r2SCAN run on amorphous In-Zn oxide (In:Zn = 5:1), O atom (bonded to 3 In and 1 Zn; 3.65 Å from the defect) at an O vacancy (charge +2; the missing O was bonded to 2 In and 1 Zn; nearest metals Zn at 2.3 Å, In at 2.3 Å, In at 2.5 Å, Zn at 3.0 Å and Zn at 3.1 Å) (remark: not checked against measurements; a learned potential made the glass; without the cell's charged background, about 0.2 eV higher per unit of positive charge; with the core hole its sign may differ) finished: initial-state O 1s binding-energy shift (relative to its element's mean in the defect-free film) = -0.31 eV, initial-state O 1s binding-energy shift (relative to the same atom without the defect) = 0.03 eV
r2SCAN run on amorphous InGaZnO4 (cooled at 3 K/ps), O atom (bonded to 2 In and 2 Zn; 3.55 Å from the defect) at interstitial H (charge +1; as a hydroxyl; nearest metals Ga at 2.4 Å, Zn at 2.5 Å, In at 2.6 Å, In at 3.1 Å and Zn at 3.1 Å) (remark: not checked against measurements; a learned potential made the glass; without the cell's charged background, about 0.2 eV higher per unit of positive charge; with the core hole its sign may differ) finished: initial-state O 1s binding-energy shift (relative to its element's mean in the defect-free film) = 0.31 eV, initial-state O 1s binding-energy shift (relative to the same atom without the defect) = 0.04 eV
r2SCAN run on amorphous ternary oxide containing indium and zinc in a mole ratio of 1 to 1, O atom (bonded to 3 In and 1 Zn; 3.27 Å from the defect) at an O vacancy with one H 3.4 Å away (charge -1; as H on metal; the missing O was bonded to 3 In and 1 Zn; the metals nearest to the vacant site are Zn at 1.6 Å, In at 1.9 Å, In at 1.9 Å, In at 2.8 Å and In at 3.4 Å) (remark: not checked against measurements; a learned potential made the glass; it may ionize in a larger cell; metals trap two of the electrons, and in HSE06 such forms are almost never as stable as charge +1; without the cell's charged background, about 0.2 eV higher per unit of positive charge; with the core hole its sign may differ) finished: initial-state O 1s binding-energy shift (relative to its element's mean in the defect-free film) = 0.02 eV, initial-state O 1s binding-energy shift (relative to the same atom without the defect) = 0.00 eV
r2SCAN run on amorphous Ga2O3, O atom (bonded to 3 Ga; 3.72 Å from the defect) at an O vacancy holding one H (charge -1; as H on metal; the missing O was bonded to 3 Ga; nearest metals Ga at 1.6 Å, Ga at 1.9 Å, Ga at 2.1 Å, Ga at 3.2 Å and Ga at 3.4 Å) (remark: not checked against measurements; a learned potential made the glass; metals trap two of the electrons; without the cell's charged background, about 0.2 eV higher per unit of positive charge; with the core hole its sign may differ) finished: initial-state O 1s binding-energy shift (relative to its element's mean in the defect-free film) = 0.17 eV, initial-state O 1s binding-energy shift (relative to the same atom without the defect) = 0.18 eV